DFT results

- Al4NAs2P (R3m): PBEsol lowest optical phonon at the zone centre (negative if imaginary) 59.65 cm⁻¹
- CaCu2SiSe4 (I-42m), on the lattice of CaCu2SiS4: r2SCAN (remark: without LO-TO splitting) highest zone-center phonon frequency 487 cm-1